formula	space group	functional	result
NbIrGe	Pnma	r2SCAN	crystal density 12.71 g/cm3; energy relative to competing phases 138 meV per atom; E_coh 6.40 eV per atom; density of states at the Fermi energy 0.20 per eV per atom
Sr₂FeReO₆	I4/m	r2SCAN	heat of formation -2.43 eV per atom